Computed values

HSE06 run on CdAg2SiS3Te in Pc finished: calculated E_gap = 2.03 eV